Calculated properties

We ran PBE+D3(BJ) on ordered W0.5Mo0.5S2 (P-6m2, #187) (+2% biaxial strain in the (0001) plane) (remark: without LO-TO splitting) and found that its highest phonon wavenumber at q = 0 (without LO–TO splitting) is 458 cm-1.